Simulation summary

Formula	System	Theory	Remark	Result
slab of Si0.5Ge0.5(100) with OH and H bonded to the Si and Ge atoms of each dimer, respectively, on alternating sides of the row	etch step (*Ge)(*GeH)(*Si)Si(OH) + HF(g) + HF(g) → (*Ge)(*GeH)SiF(OH) + *SiH + HF(g) (HF breaking the Si-Si back bond, with a second HF as the proton's relay), target Si bound before the step to O at 1.66 Å, another Si at 2.36 Å and two Ge neighbours at 2.40 and 2.47 Å, 2.36 Å bond severed, in-plane cell area 1.22 nm²	transition-state theory on HSE06-D3(BJ)//r2SCAN+rVV10	r2SCAN+rVV10 missed its lab check on barriers; one random arrangement of the alloy	common logarithm of the rate coefficient in s⁻¹ for crossing the barrier from the adsorbed state at 25 °C -13.6; common logarithm of the rate coefficient in s⁻¹ for crossing the barrier from the adsorbed state at 250 °C -2.3; common logarithm of the rate coefficient in s⁻¹ for crossing the barrier from the adsorbed state at 600 °C 3.8
Si(100) 2×1 with both atoms of every dimer bearing one H	etch step (*Si)2(*SiH)SiH + HF(g) + H2O(g) → (*Si)2SiHF + *SiH2 + H2O(g) (HF breaking the Si-Si dimer bond, with H2O as the proton's relay), surface unit cell of 1.18 nm²	transition-state theory on r2SCAN+rVV10	this method missed its lab check on barriers	log10 of the unimolecular rate constant in s⁻¹ at 25 °C, adsorbed state to transition state -9.6; log10 of the unimolecular rate constant in s⁻¹ at 250 °C, adsorbed state to transition state -0.9; log10 of the unimolecular rate constant in s⁻¹ at 600 °C, adsorbed state to transition state 3.6
β-Si3N4(0001) surface with 6.0 NH2/nm² and 6.0 NH/nm²	reaction N-H* + GaEt3 → N-GaEt2* + C2H6 (first ligand exchange), surface cell area 1.50 nm²	transition-state theory on HSE06-D3(BJ)//r2SCAN+rVV10	r2SCAN+rVV10 missed its lab check on barriers	log10 of the rate coefficient in s⁻¹ for crossing the barrier out of the adsorbed state at 100 °C -4.5; log10 of the rate coefficient in s⁻¹ for crossing the barrier out of the adsorbed state at 200 °C -0.9; log10 of the rate coefficient in s⁻¹ for crossing the barrier out of the adsorbed state at 300 °C 1.5; log10 of the rate coefficient in s⁻¹ for crossing the barrier out of the adsorbed state at 400 °C 3.2
α-cristobalite SiO2(101) with 4.9 Q3 silanols (single Si-OH) per nm²	reaction Si-O-H* + HfCl4 → Si-O-HfCl3* + HCl (next cycle's ligand exchange; following O-H* + SiCl4 → O-SiCl3* + HCl and then O-SiCl3* + H2O → O-SiCl2(OH)* + HCl and then O-SiCl2(OH)* + H2O → O-SiCl(OH)2* + HCl and then O-SiCl(OH)2* + H2O → O-Si(OH)3* + HCl; the grafted Si is bonded to one O of the surface), surface cell area 1.63 nm²	transition-state theory on r2SCAN+rVV10	this method missed its lab check on barriers	log10 of the rate coefficient in s⁻¹ for crossing the barrier out of the adsorbed state at 100 °C 2.0; log10 of the rate coefficient in s⁻¹ for crossing the barrier out of the adsorbed state at 200 °C 4.3; log10 of the rate coefficient in s⁻¹ for crossing the barrier out of the adsorbed state at 300 °C 5.8; log10 of the rate coefficient in s⁻¹ for crossing the barrier out of the adsorbed state at 400 °C 6.9